compound, system, method, remark, result
interstitial oxygen in amorphous indium gallium zinc oxide (In:Ga:Zn = 1:4:1), "at a site where it rests at charge 0 as a peroxide ion, with O bonded to Ga at 1.96 Å, In at 2.28 Å, and O bonded to Ga at 1.97 Å, Ga at 2.11 Å", HSE06 (relaxed in HSE06), "a learned potential made the glass; not checked against measurements, and a related check on crystals missed; one site in one model", (0/-) CTL below the CBM 0.38 eV; (-/2-) CTL below the CBM 1.70 eV; (0/2-) CTL above the VBM 1.86 eV; (0/-) CTL above the VBM 2.52 eV; (-/2-) CTL above the VBM 1.20 eV
interstitial oxygen in amorphous indium gallium zinc oxide (In:Ga:Zn = 1:1:2), "at a site where it rests at charge 0 as a peroxide ion, with O bonded to Ga at 1.89 Å, Ga at 1.97 Å, and O bonded to Zn at 2.10 Å, In at 2.14 Å", HISS, "a learned potential made the glass; not checked against measurements, and a related check on crystals missed; a single hole may be bound too weakly; one site in one model", (0/-) CTL below the CBM 1.12 eV; (0/-) CTL above the VBM 2.34 eV
one Cl atom replacing one O atom in amorphous Ga-Zn oxide (Ga:Zn atomic ratio 5:1), "at an O site originally bonded to Ga at 1.84 Å, Ga at 1.92 Å, Ga at 1.96 Å", HSE06, a learned potential made the glass; not checked against measurements; one site in one model, (+/-) CTL below the CBM -0.38 eV
one F atom replacing one O atom in amorphous In-Ga oxide (In:Ga atomic ratio 1:2), "at an O site originally bonded to Ga at 1.79 Å, Ga at 1.83 Å", DD-PBE0, a learned potential made the glass; not checked against measurements; one site in one model, (+/-) CTL below the CBM 0.44 eV
interstitial O in amorphous InGaZnO4, "at a site where it rests at charge 0 as a peroxide ion, with O bonded to Ga at 2.04 Å, Zn at 2.16 Å, In at 2.27 Å, and O bonded to Ga at 2.06 Å, Ga at 2.15 Å, In at 2.42 Å", DD-PBE0, "a learned potential made the glass; not checked against measurements, and a related check on crystals missed; a single hole may be bound too weakly; one site in one model", (0/-) CTL below the CBM 0.92 eV; (-/2-) CTL below the CBM 1.53 eV; (0/-) CTL above the VBM 2.61 eV; (-/2-) CTL above the VBM 2.00 eV
self-trapped holes (a peroxide at charge +2) in amorphous Ga2O3, "on atoms within a few Å of an O site at the top of the valence band, originally bonded to Ga at 1.76 Å, Ga at 1.83 Å", DD-PBE0, "a learned potential made the glass; not checked against measurements, and a related check on crystals missed; a single hole may be bound too weakly; one site in one model", (2+/+) CTL below the CBM 2.27 eV; (+/0) CTL below the CBM 3.25 eV; (2+/+) CTL above the VBM 2.47 eV; (+/0) CTL above the VBM 1.48 eV
N on O's site in amorphous In-Ga-Zn oxide (In:Ga:Zn = 4:1:1), "at an O site originally bonded to In at 2.11 Å, In at 2.11 Å, In at 2.11 Å", HSE06, "a learned potential made the glass; not checked against measurements, and a related check on crystals missed; the RPA puts such levels lower in energy; one site in one model; may include the glass's own relaxation", (+/-) CTL below the CBM 0.89 eV
one F atom replacing one O atom in amorphous In-Zn oxide (In:Zn atomic ratio 1:5), "at an O site originally bonded to Zn at 1.96 Å, Zn at 1.98 Å, Zn at 2.00 Å, In at 2.23 Å", DD-PBE0, a learned potential made the glass; not checked against measurements; one site in one model, (+/-) CTL below the CBM -0.80 eV
N on O's site in amorphous In-Ga-Zn oxide (In:Ga:Zn = 3:2:1), "at an O site originally bonded to Ga at 1.97 Å, In at 2.12 Å, In at 2.19 Å, In at 2.22 Å", HISS, "a learned potential made the glass; not checked against measurements, and a related check on crystals missed; one site in one model", (+/-) CTL below the CBM 1.25 eV; (+/-) CTL above the VBM 2.11 eV
interstitial oxygen in amorphous indium gallium zinc oxide (In:Ga:Zn = 2:3:1), "at a site where it rests at charge 0 as a peroxide ion, with O bonded to In at 2.16 Å, In at 2.26 Å, and O bonded to In at 2.16 Å, In at 2.24 Å", HSE06 (relaxed in HSE06), "a learned potential made the glass; not checked against measurements, and a related check on crystals missed; one site in one model; the glass itself moved as HSE06 relaxed it", (0/-) CTL below the CBM 1.35 eV; (-/2-) CTL below the CBM 1.53 eV; (0/2-) CTL above the VBM 1.31 eV; (0/-) CTL above the VBM 1.40 eV; (-/2-) CTL above the VBM 1.22 eV
an O vacancy in amorphous In-Zn oxide (In:Zn = 1:1), 162-atom sample no. 5, DD-PBE0, a learned potential made the glass; not checked against measurements; corrected for the glass's own relaxation, EC − ε(+2/0) with each charge state at its lowest-energy site -0.17 eV
interstitial hydrogen in amorphous indium gallium zinc oxide (In:Ga:Zn = 1:3:6), 154-atom sample no. 4, HSE06, a learned potential made the glass; not checked against measurements; the RPA puts such levels lower in energy, "thermodynamic transition level (+1/-1) below EC (most favorable site per charge state, only hydride configurations at q = -1) -0.20 eV; EC − ε(+1/-1) with each charge state at its lowest-energy site 0.15 eV"